First-principles data

ZrMoCr in Imma
functional: r2SCAN meta-GGA
E_form: 0.0 eV per atom

ThGe₂(001) in Cmcm
functional: r2SCAN meta-GGA
WF: 3.7 eV

CaCo₃O(PO₄)₃ in P2₁/m
functional: r2SCANh
magnetic moment: 0.0 μ_B/atom

CrSn8Ge7F48 in Fmmm
functional: r2SCAN0
computed bandgap: 2.5 eV

Ba₂Ag₅Al₅ in Amm2
functional: r2SCAN meta-GGA
root-mean-square band velocity at E_F: 4.20 10⁵ m/s
ω_p,a: 2.69 eV
unscreened plasma frequency along b: 2.63 eV
plasma frequency along the c axis: 2.80 eV

GaGeO3 in P-31m
functional: r2SCAN meta-GGA
remark: with most of the surface rearranged
elongation of the crystal's equilibrium form: 1
degree of flatness of the equilibrium particle shape: 1.06
area fraction of the dominant facet family in the Wulff shape: 36 %
surface energy weighted by Wulff facet area fractions: 1.19 J m⁻²
5 nm particle formation energy: -1.702 eV per atom
particle sphericity from the Wulff construction: 0.96

CsGaP in Immm
functional: r2SCAN+rVV10
computed bandgap: 0.0 eV

ZrAgCd in P6₃/mmc
functional: r2SCAN meta-GGA
volumetric mass density: 8.63 g/cm³
formation energy with respect to competing phases: 55 meV per atom
atomization energy per atom: 3.28 eV per atom
DOS at E_F: 0.57 per eV per atom

NbHTe₂ in R3m
functional: r2SCAN+rVV10
volumetric mass density: 7.04 g/cm³
formation energy with respect to competing phases: -145 meV per atom
atomization energy per atom: 4.09 eV per atom

ScSeS in P1̄
functional: G0W0 with spin-orbit coupling
computed bandgap: 2.1 eV

Li₂Mn₃O₇ in P1̄
functional: r2SCAN meta-GGA
mean atomic volume: 10 Å³ per atom

fergusonite LaNbO₄
functional: HSE06 with spin-orbit coupling where it matters, over all directions
electron effective mass m*: 1.34 m0

Cd3In2Se6 in R3
functional: HSE06 hybrid DFT
computed minimum direct band gap: 1.67 eV
computed fundamental gap including spin–orbit effects: 1.53 eV

Ag₃₂Sn₇TcSe₃₂ in Cm
functional: r2SCAN+rVV10
remark: the magnetic order is undecided
magnetic moment: 0.0 μ_B/atom

calcite-type AlBO₃
functional: QSGW
computed bandgap: 11.1 eV

Tl₂LaAg₂Te₄ in C2/m
functional: r2SCAN+rVV10
mean atomic volume: 31 Å³ per atom